| Formula | System | Method | Remark | Result |
|---|---|---|---|---|
| bilayer of boron phosphide on WSSe (S-W-Se from the bottom) in AbA Cb stacking | site order bottom to top, uppercase = anion, coherently strained layers | rev-vdW-DF2 | not checked against measurements | valence band maximum relative to the vacuum above -5.012 eV; conduction band minimum relative to the vacuum above -4.442 eV |
| AbbA CaB-stacked SnSSe/GaSe heterobilayer with SnSSe on top, ordered Se-Sn-S from the bottom | site order bottom to top, uppercase = anion, coherently strained layers | r2SCAN+rVV10 | not checked against measurements | valence band maximum relative to the vacuum above (at 0.21 of the way from Γ to K) -6.279 eV; share of the valence band maximum on layer 1 from the bottom 89 %; share of the valence band maximum on layer 2 from the bottom 11 %; conduction band minimum relative to the vacuum above (at M) -5.422 eV; share of the conduction band minimum on layer 1 from the bottom 1 %; share of the conduction band minimum on layer 2 from the bottom 99 % |
| a bilayer of GaSe-type GaInSe2 (Se-In-Ga-Se from the bottom) on SnSe2 in AbC BaaB stacking | sites lettered from the bottom, anions in capitals, strained to a common lattice | HSE06 on r2SCAN+rVV10 geometries | not checked against measurements | valence band maximum relative to the vacuum above (at 0.25 of the way from Γ to K) -6.172 eV; share of the valence band maximum on layer 1 from the bottom 21 %; share of the valence band maximum on layer 2 from the bottom 79 %; conduction band minimum relative to the vacuum above (at M) -4.862 eV; share of the conduction band minimum on layer 1 from the bottom 98 %; share of the conduction band minimum on layer 2 from the bottom 2 % |
| vertically stacked bilayer of ZrSSe over ZrS₂ (ZrSSe ordered Se-Zr-S from below) in AbC AbC stacking | site order bottom to top, uppercase = anion, coherently strained layers | rev-vdW-DF2 with spin-orbit coupling | not checked against measurements | valence band maximum relative to the vacuum above (at Γ) -5.839 eV; share of the valence band maximum on layer 1 from the bottom 0.00 %; share of the valence band maximum on layer 2 from the bottom 100 %; conduction band minimum relative to the vacuum above (at M) -5.464 eV; share of the conduction band minimum on layer 1 from the bottom 79 %; share of the conduction band minimum on layer 2 from the bottom 21 % |